First-principles data

formula  symmetry  method  bulk modulus [GPa]
Zr2TiN  P63/mmc, No. 194  PET-OMat-S (machine-learned potential)  120
CsRb2Au3As2  R-3m, No. 166  hybrid DFT (HSE06)  19
HfAu  Pmma  DFT (PBEsol)  151
W4Re3MoSn4  Amm2, No. 38  SevenNet-l3i5 (machine-learned potential)  154